Computed values

According to transition-state theory on RPBE with r2SCAN+rVV10's prefactor, a Bi monomer on Ir(111) (remark: the same calculation in r2SCAN+rVV10 missed its lab check on barriers) has a hopping rate per path in the easiest direction at 25 °C of 2.1e+08 s⁻¹, a hopping rate per path in the easiest direction at 100 °C of 1.3e+09 s⁻¹, a hopping rate per path in the easiest direction at 250 °C of 9.7e+09 s⁻¹ and a hopping rate per path in the easiest direction at 400 °C of 3e+10 s⁻¹.

According to transition-state theory on PBEsol with r2SCAN+rVV10's prefactor, an isolated Ru adatom on W(110) whose top layer contains Ni at a fraction of 1/4 (remark: not checked against measurements; the added element's arrangement is assumed) has a hopping rate per path in the easiest direction at 25 °C of 0.00019 s⁻¹, a hopping rate per path in the easiest direction at 100 °C of 0.33 s⁻¹, a hopping rate per path in the easiest direction at 250 °C of 1600 s⁻¹ and a hopping rate per path in the easiest direction at 400 °C of 170000 s⁻¹.

At the transition-state theory on RPBE with PBEsol's prefactor level, Cu/Rh(111) (single adatom, 1.5% biaxial compression) (remark: not checked against measurements; only a scale, as the barrier is under 3 kT) shows a hopping rate per path in the easiest direction at 250 °C of 2.3e+11 s⁻¹ and a hopping rate per path in the easiest direction at 400 °C of 3.7e+11 s⁻¹.

At the transition-state theory on r2SCAN+rVV10 level, a single Mo adatom on monolayer MoS2 under 1.5% of biaxial tension (remark: this method missed its lab check on barriers; the adatom is metastable, as it's lower once it enters or rearranges the surface; assumes that the spin changes freely along the path) shows a hopping rate per path in the easiest direction at 25 °C of 5.4e+07 s⁻¹, a hopping rate per path in the easiest direction at 100 °C of 6.7e+08 s⁻¹, a hopping rate per path in the easiest direction at 250 °C of 1.2e+10 s⁻¹ and a hopping rate per path in the easiest direction at 400 °C of 6e+10 s⁻¹.

At the transition-state theory on PBEsol level, an isolated Co adatom on Ru(0001) whose top layer contains Si at a fraction of 1/4 (remark: not checked against measurements; the added element's arrangement is assumed) shows a hopping rate per path in the easiest direction at 25 °C of 2400 s⁻¹, a hopping rate per path in the easiest direction at 100 °C of 180000 s⁻¹, a hopping rate per path in the easiest direction at 250 °C of 2.4e+07 s⁻¹ and a hopping rate per path in the easiest direction at 400 °C of 3.7e+08 s⁻¹.

At the transition-state theory on PBEsol with r2SCAN+rVV10's prefactor level, an isolated Al atom on 2×1-reconstructed Si(100) with each dimer atom capped by one Cl (remark: the same calculation in r2SCAN+rVV10 missed its lab check on barriers; a lower site between the capping atoms may have been missed) shows a hopping rate per path in the easiest direction at 25 °C of 18 s⁻¹, a hopping rate per path in the easiest direction at 100 °C of 2700 s⁻¹, a hopping rate per path in the easiest direction at 250 °C of 800000 s⁻¹ and a hopping rate per path in the easiest direction at 400 °C of 1.9e+07 s⁻¹.

According to transition-state theory on RPBE with r2SCAN+rVV10's prefactor, Zr_1 on clean TiN(100) (remark: the same calculation in r2SCAN+rVV10 missed its lab check on barriers; the program warned about an electronic state) has a hopping rate per path in the easiest direction at 25 °C of 1e+09 s⁻¹, a hopping rate per path in the easiest direction at 100 °C of 4.4e+09 s⁻¹, a hopping rate per path in the easiest direction at 250 °C of 2.3e+10 s⁻¹ and a hopping rate per path in the easiest direction at 400 °C of 5.9e+10 s⁻¹.

At the transition-state theory on r2SCAN+rVV10 level, a single Co adatom on Ag(111) (remark: this method missed its lab check on barriers; only a scale, as the barrier is under 3 kT) shows a hopping rate per path in the easiest direction at 25 °C of 2.3e+11 s⁻¹, a hopping rate per path in the easiest direction at 100 °C of 3.6e+11 s⁻¹, a hopping rate per path in the easiest direction at 250 °C of 6e+11 s⁻¹ and a hopping rate per path in the easiest direction at 400 °C of 7.9e+11 s⁻¹.

At the transition-state theory on RPBE with PBEsol's prefactor level, an isolated Cu adatom on 1 ML pseudomorphic Ni/Cu(111) (remark: not checked against measurements; the added element's arrangement is assumed; only a scale, as the barrier is under 3 kT) shows a hopping rate per path in the easiest direction at 25 °C of 2.4e+11 s⁻¹, a hopping rate per path in the easiest direction at 100 °C of 3.7e+11 s⁻¹, a hopping rate per path in the easiest direction at 250 °C of 6.1e+11 s⁻¹ and a hopping rate per path in the easiest direction at 400 °C of 8e+11 s⁻¹.

According to transition-state theory on PBEsol, a single Mo adatom on Ta(110) with Cr in a quarter of its top layer (remark: not checked against measurements; the added element's arrangement is assumed) has a hopping rate per path in the easiest direction at 25 °C of 3.8e-17 s⁻¹, a hopping rate per path in the easiest direction at 100 °C of 2.3e-11 s⁻¹, a hopping rate per path in the easiest direction at 250 °C of 9.1e-05 s⁻¹ and a hopping rate per path in the easiest direction at 400 °C of 0.42 s⁻¹.

At the transition-state theory on r2SCAN+rVV10 with RPBE's prefactor level, a Hf monomer on Ni(111) (remark: this method missed its lab check on barriers; only a scale, as the barrier is under 3 kT) shows a hopping rate per path in the easiest direction at 250 °C of 1.1e+11 s⁻¹ and a hopping rate per path in the easiest direction at 400 °C of 2.1e+11 s⁻¹.

According to transition-state theory on RPBE with PBEsol's prefactor, a single Ti adatom on Ti(0001) under 1.5% biaxial compressive strain (remark: not checked against measurements) has a hopping rate per path in the easiest direction at 25 °C of 1.6e+10 s⁻¹ and a hopping rate per path in the easiest direction at 100 °C of 3.4e+10 s⁻¹.

At the transition-state theory on PBEsol with r2SCAN+rVV10's prefactor level, a single Ru adatom on Mo(110) with Mg in a quarter of its top layer (remark: not checked against measurements; the added element's arrangement is assumed) shows a hopping rate per path in the easiest direction at 25 °C of 3.2e-18 s⁻¹, a hopping rate per path in the easiest direction at 100 °C of 3.2e-12 s⁻¹, a hopping rate per path in the easiest direction at 250 °C of 2.3e-05 s⁻¹ and a hopping rate per path in the easiest direction at 400 °C of 0.14 s⁻¹.

According to transition-state theory on r2SCAN+rVV10 with RPBE's prefactor, a single Si adatom on Co(0001) (remark: this method missed its lab check on barriers) has a hopping rate per path in the easiest direction at 25 °C of 6.3e+10 s⁻¹ and a hopping rate per path in the easiest direction at 100 °C of 1.4e+11 s⁻¹.

At the transition-state theory on r2SCAN+rVV10 level, a Mo monomer on Nb(110) (remark: this method missed its lab check on barriers) shows a hopping rate per path in the easiest direction at 25 °C of 99000 s⁻¹, a hopping rate per path in the easiest direction at 100 °C of 2.9e+06 s⁻¹, a hopping rate per path in the easiest direction at 250 °C of 1.3e+08 s⁻¹ and a hopping rate per path in the easiest direction at 400 °C of 1.1e+09 s⁻¹.

According to transition-state theory on r2SCAN+rVV10, a Cl monomer on Al(111) (remark: this method missed its lab check on barriers; only a scale, as the barrier is under 3 kT) has a hopping rate per path in the easiest direction at 400 °C of 9.1e+10 s⁻¹.

At the transition-state theory on RPBE with rev-vdW-DF2's prefactor level, a single Mo adatom on bare tetragonal W2N(001), of the β-Mo2N type (remark: the same calculation in r2SCAN+rVV10 missed its lab check on barriers; the adatom is metastable, as it's lower once it enters or rearranges the surface; the surface is metastable, as it has a lower form) shows a hopping rate per path in the easiest direction at 25 °C of 0.00012 s⁻¹, a hopping rate per path in the easiest direction at 100 °C of 0.21 s⁻¹, a hopping rate per path in the easiest direction at 250 °C of 1100 s⁻¹ and a hopping rate per path in the easiest direction at 400 °C of 120000 s⁻¹.

At the transition-state theory on PBEsol with r2SCAN+rVV10's prefactor level, Ir/graphene (single adatom) (remark: the same calculation in r2SCAN+rVV10 missed its lab check on barriers; only a scale, as the barrier is under 3 kT) shows a hopping rate per path in the easiest direction at 25 °C of 1.2e+11 s⁻¹, a hopping rate per path in the easiest direction at 100 °C of 1.9e+11 s⁻¹, a hopping rate per path in the easiest direction at 250 °C of 3.3e+11 s⁻¹ and a hopping rate per path in the easiest direction at 400 °C of 4.5e+11 s⁻¹.

At the transition-state theory on RPBE with PBEsol's prefactor level, a W monomer on Pd(111) (remark: the same calculation in r2SCAN+rVV10 missed its lab check on barriers; the program warned about an electronic state; the slab's magnetism may be an artefact; only a scale, as the barrier is under 3 kT) shows a hopping rate per path in the easiest direction at 250 °C of 2.5e+11 s⁻¹ and a hopping rate per path in the easiest direction at 400 °C of 4.1e+11 s⁻¹.

According to transition-state theory on rev-vdW-DF2, one Mg adatom on pristine θ-TaN(0001) with Ta termination (remark: the same calculation in r2SCAN+rVV10 missed its lab check on barriers; only a scale, as the barrier is under 3 kT) has a hopping rate per path in the easiest direction at 250 °C of 1.6e+11 s⁻¹ and a hopping rate per path in the easiest direction at 400 °C of 3e+11 s⁻¹.

At the transition-state theory on r2SCAN+rVV10 level, a single Ru adatom on bare CoSi2(111), ending in a Si-Co-Si trilayer (remark: this method missed its lab check on barriers; functionals disagree on its spin) shows a hopping rate per path in the easiest direction at 25 °C of 3.4e-26 s⁻¹, a hopping rate per path in the easiest direction at 100 °C of 1.7e-18 s⁻¹, a hopping rate per path in the easiest direction at 250 °C of 1e-09 s⁻¹ and a hopping rate per path in the easiest direction at 400 °C of 7.4e-05 s⁻¹.

At the transition-state theory on PBEsol level, an isolated Mo adatom on a 1T-SnS2 monolayer (remark: the same calculation in r2SCAN+rVV10 missed its lab check on barriers; functionals disagree on its spin; the prefactor is assumed, and may be tenfold off) shows a hopping rate per path in the easiest direction at 25 °C of 1.7e-17 s⁻¹, a hopping rate per path in the easiest direction at 100 °C of 1.9e-11 s⁻¹, a hopping rate per path in the easiest direction at 250 °C of 0.00015 s⁻¹ and a hopping rate per path in the easiest direction at 400 °C of 1.1 s⁻¹.